At the PET-OMAD-S (machine-learned potential) level, PtPdSi in Amm2 shows a bulk modulus B0 of 210 GPa.